First-principles data

Compound; Case; Functional; Remark; Adsorption energy before reaction (negative if bound) [eV]; Reaction energy (from the separated reactants to the product) [eV]
Si(100)-(2×1) surface with every surface dimer terminated by one H per atom; "etch step H2O2(g) → H2O (near the surface, with no covalent bond to it) + O (on the site's own Ge and its neighbour Si), with the surface's Ge-Si (the named bond) parted (the first reaction of H2O2 near the Ge-Si dimer bond of (*Si)2(*SiH)GeH; Ge in place of the reacting Si atom), cell area 1.18 nm²"; HSE06-D3(BJ)//r²SCAN+rVV10; not checked against measurements; -0.20; -4.54